Computed values

compound & space group & functional & remark & E_f [eV atom⁻¹] \\
\hline
MgYAuCu & F-43m & GGA-PBEsol & - & -0.48 \\
trigonal Ta2V2CN & P3m1, #156 & GGA-PBEsol & - & -0.76 \\
triclinic W2SeSTe2 & P1, #1 & DFT-LDA & doubtful: it includes the strain energy of another functional's geometry & -0.44 \\
rhombohedral Ti2CS & R3m, #160 & PET-OMat-S (machine-learned potential) & - & -1.24 \\
CaLa2Cu & P4mm & SCAN & doubtful: it includes the strain energy of another functional's geometry & -0.04 \\
monoclinic BaSrSn2S4 & P2/m, #10 & RPA@r2SCAN & - & -1.43 \\
hexagonal VRh3 & P63/mmc, #194 & r²SCAN & - & -0.42 \\
trigonal InGeCrF6 & P3, #143 & rVV10 & - & -2.36 \\